{"formula": "Sc2PtZn3", "sg": "Fmmm", "xc": "r²SCAN", "450 nm reflectance [%]": 47, "550 nm reflectance [%]": 50, "633 nm reflectance [%]": 60, "650 nm reflectance [%]": 61}
{"formula": "Zn4Au3MgCa2", "sg": "P-4m2, #115", "xc": "r²SCAN", "450 nm reflectance [%]": 67, "550 nm reflectance [%]": 75, "633 nm reflectance [%]": 79, "650 nm reflectance [%]": 78}
{"formula": "Al2Pd3Hf", "sg": "P-3m1, #164", "xc": "r²SCAN", "450 nm reflectance [%]": 37, "550 nm reflectance [%]": 48, "633 nm reflectance [%]": 50, "650 nm reflectance [%]": 51}
{"formula": "SnPtBa2", "sg": "P21/m, #11", "xc": "r²SCAN", "450 nm reflectance [%]": 38, "550 nm reflectance [%]": 39, "633 nm reflectance [%]": 39, "650 nm reflectance [%]": 41}